According to rev-vdW-DF2, the dissociation of adsorbed SiN(CH3)2 into adsorbed N(CH3)2 and Si on Mo(321) (remark: not checked against measurements) has a reaction energy E_rxn, non-interacting separate adsorbates of -0.83 eV.